{"compound": "YInAlN3", "space_group": "P21", "system": "+2.4% shear strain between [100] and [010]", "method": "DFT-PBEsol", "mean distance to the nearest neighbour [Å]": 1.997, "shortest distance from N to its first shell of neighbours [Å]": 1.880, "longest distance from N to its first shell of neighbours [Å]": 1.922}
{"compound": "monoclinic Al₂GaPAs₂", "space_group": "No. 8", "system": "-2.25% (001) biaxial strain, out-of-plane dimension fixed", "method": "DFT-PBEsol", "mean distance to the nearest neighbour [Å]": 2.360, "shortest distance from P to its first shell of neighbours [Å]": 2.330, "longest distance from P to its first shell of neighbours [Å]": 2.348}
{"compound": "trigonal ordered Cd₀.₅Zn₀.₅Se", "space_group": "No. 156", "system": "cell parameters taken from CdZnS₂", "method": "DFT-r2SCAN", "mean distance to the nearest neighbour [Å]": 2.415, "mean distance from the Se site to its 4 nearest neighbours [Å]": 2.448}
{"compound": "PbGeAs₂", "system": "two-dimensional (2D) nanosheet", "method": "DFT-PBEsol", "mean distance to the nearest neighbour [Å]": 2.514, "height between the outermost atoms [Å]": 4.940, "lattice constant a [Å]": 3.957, "mean distance from the Ge site to its 4 nearest neighbours [Å]": 2.494}
{"compound": "trigonal AlGa₂AsSb₂", "space_group": "No. 156", "system": "+1.5% (0001) biaxial strain, out-of-plane dimension fixed", "method": "DFT-PBEsol", "mean distance to the nearest neighbour [Å]": 2.577, "shortest distance from Sb to its first shell of neighbours [Å]": 2.641, "longest distance from Sb to its first shell of neighbours [Å]": 2.663}
{"compound": "rhombohedral SnPbAs₂", "space_group": "No. 160", "system": "cell parameters taken from PbSnP₂", "method": "PBE+D3(BJ)", "mean distance to the nearest neighbour [Å]": 2.631, "mean distance from the As site to its first shell of neighbours [Å]": 2.673}
{"compound": "rhombohedral GeBiSbTe₄", "space_group": "No. 160", "system": "+3% shear, axes [1-100] and [11-20]", "method": "rev-vdW-DF2", "mean distance to the nearest neighbour [Å]": 2.994, "shortest distance from Sb to its first shell of neighbours [Å]": 3.018, "longest distance from Sb to its first shell of neighbours [Å]": 3.175}
{"compound": "calcite-type GaBO₃", "space_group": "No. 167", "system": "uniaxial [1-100] strain of -1.5%, laterally clamped", "method": "DFT-PBEsol", "mean distance to the nearest neighbour [Å]": 1.497, "shortest distance from Ga to its first shell of neighbours [Å]": 1.973, "longest distance from Ga to its first shell of neighbours [Å]": 1.995}
{"compound": "rhombohedral MgGeO₃", "space_group": "No. 155", "system": "cell parameters taken from MgSnO₃", "method": "DFT-PBEsol", "mean distance to the nearest neighbour [Å]": 2.019, "mean distance from the Ge site to its 6 nearest neighbours [Å]": 2.005}
{"compound": "trigonal SnVSSe₃", "space_group": "No. 156", "system": "cell parameters taken from VPtSSe₃", "method": "rev-vdW-DF2", "mean distance to the nearest neighbour [Å]": 2.549, "mean distance from the Sn site to its 6 nearest neighbours [Å]": 2.659}
{"compound": "rhombohedral Nb₆TaC₇", "space_group": "No. 166", "system": "cell parameters taken from TaNb₆N₇", "method": "DFT-PBE", "mean distance to the nearest neighbour [Å]": 2.208, "mean distance from the C site to its 6 nearest neighbours [Å]": 2.211}
{"compound": "OsRuAl4", "space_group": "C2/m", "system": "+2.4% shear strain between [010] and [100]", "method": "DFT-PBEsol", "mean distance to the nearest neighbour [Å]": 2.567, "shortest distance from Os to its first shell of neighbours [Å]": 2.576, "longest distance from Os to its first shell of neighbours [Å]": 3.141}
{"compound": "w-BN", "space_group": "No. 186", "system": "+2.25% shear, axes [1-100] and [11-20]", "method": "DFT-PBEsol", "mean distance to the nearest neighbour [Å]": 1.550, "shortest distance from N to its first shell of neighbours [Å]": 1.550, "longest distance from N to its first shell of neighbours [Å]": 1.575}
{"compound": "ordered Zr₀.₅Ti₀.₅Se₂", "system": "two-dimensional (2D) nanosheet", "method": "DFT-PBEsol", "mean distance to the nearest neighbour [Å]": 2.575, "height between the outermost atoms [Å]": 3.184, "lattice constant a [Å]": 3.605, "lattice constant b [Å]": 6.248, "mean distance from the Zr site to its 6 nearest neighbours [Å]": 2.653}
{"compound": "PbGeS2Se2", "system": "sheet", "method": "DFT-PBEsol", "mean distance to the nearest neighbour [Å]": 2.499, "height between the outermost atoms [Å]": 3.145, "lattice constant a [Å]": 3.571, "lattice constant b [Å]": 6.510, "mean distance from the Pb site to its 6 nearest neighbours [Å]": 2.756}
{"compound": "tetragonal BiCdK", "space_group": "No. 129", "system": "cell parameters taken from KMgBi", "method": "DFT-PBEsol", "mean distance to the nearest neighbour [Å]": 3.212, "mean distance from the Cd site to its 4 nearest neighbours [Å]": 3.026}
{"compound": "monoclinic TaTiNb₂O₈", "space_group": "No. 8", "system": "cell parameters taken from Nb₂TiVO₈", "method": "DFT-PBEsol", "mean distance to the nearest neighbour [Å]": 1.901, "mean distance from the Ta site to its 6 nearest neighbours [Å]": 2.012}
{"compound": "BiAsSTe2", "space_group": "R3m", "system": "on the lattice of BiSbSTe2", "method": "PBE+D3(BJ)", "mean distance to the nearest neighbour [Å]": 2.917, "mean distance from the As site to its 6 nearest neighbours [Å]": 2.855}
{"compound": "tetragonal Ti₂CaSr₂O₇", "space_group": "No. 107", "system": "+0.75% shear, axes [001] and [110]", "method": "DFT-PBE", "remark": "doubtful: the cells may differ in a second way, such as a distortion that only some of them made, so their differences needn't come from the stated change", "mean distance to the nearest neighbour [Å]": 2.076, "shortest distance from Sr to its first shell of neighbours [Å]": 2.397, "longest distance from Sr to its first shell of neighbours [Å]": 2.831}
{"compound": "Pt3Ni3GeSi5", "space_group": "Pm", "system": "+2.4% shear strain between [010] and [001]", "method": "DFT-PBEsol", "mean distance to the nearest neighbour [Å]": 2.388, "shortest distance from Si to its first shell of neighbours [Å]": 2.324, "longest distance from Si to its first shell of neighbours [Å]": 3.063}
{"compound": "W3C", "space_group": "Pnma", "system": "-2.4% biaxial strain in the (010) plane, other dimensions held", "method": "DFT-r2SCAN", "mean distance to the nearest neighbour [Å]": 2.144, "shortest distance from W to its first shell of neighbours [Å]": 2.132, "longest distance from W to its first shell of neighbours [Å]": 2.193}
{"compound": "rhombohedral Hf₃Si₃N₈", "space_group": "No. 146", "system": "cell parameters taken from Ge₃Si₃N₈", "method": "DFT-PBEsol", "mean distance to the nearest neighbour [Å]": 1.838, "mean distance from the Hf site to its 4 nearest neighbours [Å]": 2.015}
{"compound": "trigonal SbGa₄AlN₆", "space_group": "No. 156", "system": "cell parameters taken from YGa₄AlN₆", "method": "DFT-PBE", "mean distance to the nearest neighbour [Å]": 1.981, "mean distance from the Sb site to its 4 nearest neighbours [Å]": 2.292}
{"compound": "monoclinic InS", "space_group": "No. 12", "system": "+1% (001) biaxial strain, out-of-plane dimension fixed", "method": "PBE+D3(BJ)", "mean distance to the nearest neighbour [Å]": 2.563, "shortest distance from In to its first shell of neighbours [Å]": 2.563, "longest distance from In to its first shell of neighbours [Å]": 2.805}